According to AMSET without the carriers' screening of phonons (r2SCAN's bands fitted to HSE06's, with spin-orbit coupling), monoclinic Tl4Si2Te5Se (P21) (temperature: 600, bands: hse06, carriers: electrons, doping: 19) has an AMSET-calculated electron mobility μe at 600 K of 11 cm² V⁻¹ s⁻¹, an electron mobility μe at 600 K along the second-highest-mobility axis (AMSET) of 8 cm² V⁻¹ s⁻¹, a fraction of electron scattering due to polar phonons in the pure crystal at 600 K of 95 %, an inverse electron lifetime due to polar phonons in the impurity-free crystal at 600 K of 200.5 per ps, a μn from AMSET at 600 K and 10¹⁹ electrons/cm³ of 11 cm² V⁻¹ s⁻¹ and an electrical conductivity σ calculated with AMSET for 10¹⁹ cm⁻³ electron doping at 600 K of 17 S/cm.
At the r2SCAN+rVV10 level, the (0 0 1) facet of orthorhombic BeCd2ZnAs8 (C222) shows a surface energy per unit area of 0.54 J/m2.
At the hybrid DFT (HSE06) level, BaLa2Te4 (Fd-3m) shows an E_form of -1.81 eV atom⁻¹.
According to DFT (r2SCAN), the (110) surface of Mg5ZnSn6Sb12 (I-4) has a surface energy per unit area of 0.51 J/m2.
At the G₀W₀@r2SCAN level, Hf4CN3 (P-3m1) (start: r²SCAN) shows a G0W0 quasiparticle lifetime of electrons 2 eV above the Fermi level of 11.2 fs, an electron IMFP at 2 eV (G0W0) of 6.3 nm, a quasihole lifetime at 2 eV from one-shot GW of 12.4 fs, an inelastic scattering length of holes at 2 eV in the G0W0 approximation of 5.7 nm and an electron IMFP at 5 eV (G0W0) of 1.1 nm.
At the DFT (r2SCAN) level, triclinic Ga11Ti2V11O48 (P1) shows a volumetric mass density of 5.17 g cm⁻³ and an energy above the lowest-energy combination of other phases of 40 meV atom⁻¹.
At the r2SCANh level, Hf2ZrN4 (Fd-3m) shows an E_form of -1.86 eV atom⁻¹.
According to DFT (r2SCAN), tetragonal Y6Bi2O6Te (I4/mmm) has an elastic shear modulus of 39 GPa and a Young's modulus (Y) of 100 GPa.
According to a learned potential, quasi-harmonic to first order, on a structure that the potential relaxed and DFT didn't, Cs2SrVF6 (Fm-3m) has a thermal expansion coefficient along the c axis at room temperature from a machine-learned potential of 15.0 ppm/K.
According to hybrid DFT (HSE06), BaSrSi (F-43m) has a calculated bandgap of 0.57 eV.
At the r2SCAN+rVV10 level, the (1 2 1) facet of tetragonal AgMgAuSiTe4 (I-4) (remark: may be polar) shows a surface energy per unit area of 0.40 J/m2.
At the an optimally tuned hybrid (PBE-based) level, Zn7O6S (P63) shows an optimally tuned short-range exact-exchange fraction of 33.9 % and a second central moment of the Wannier function used in the tuning procedure of 1.86 Å².
At the hybrid DFT (HSE06) level, monoclinic Hg2MoO4 (P2/c) shows an E_form of -1.25 eV atom⁻¹.
According to DFT (r2SCAN), cubic NbIrSn (F-43m) has a compression modulus of 187 GPa.
At the DFT (r2SCAN) level, LiZn2Ge (Fm-3m) shows an E_form of 0.01 eV atom⁻¹.
At the DFT (r2SCAN) level, trigonal AlGeO3 (P-31m) shows an E_form of -2.46 eV atom⁻¹.